DFT results

| Formula | Space group | System | Method | Result |
|---|---|---|---|---|
| CaSn2Sb | P4/mmm | - | r2SCAN | a 4.641 Å; unit cell dimension c 5.026 Å; ρ 6.126 g/cc; mean nearest-neighbour distance 3.281 Å; minimum distance from Ca to its nearest neighbors 3.281 Å; d_max from Ca to its first coordination shell 3.420 Å |
| YScSi2 | #38 | - | LDA | calculated band-gap energy 0.00 eV |
| BaAgBr3 | C2/m | - | PET-OMat-S (machine-learned potential) | mean atomic volume 35.5 Å³ per atom |
| Zn3S2Se | #119 | biaxially strained by -0.5% in the (100) plane | r2SCAN0 | calculated smallest direct gap 3.960 eV |
| MgScZnGa | #47 | - | PBEsol | bulk modulus K 72 GPa |
| Sc2InTe2S2 | #12 | - | PET-OMat-S (machine-learned potential) | E_form -1.18 eV atom⁻¹ |
| Ti2Ge | #194 | - | HSE06 | mean atomic volume 15.4 Å³ per atom |
| Cd2HgS3 | #186 | - | PET-OMat-S (machine-learned potential) | minimum optical phonon frequency ω_min at the Γ point (imaginary modes negative) 20.09 cm-1 |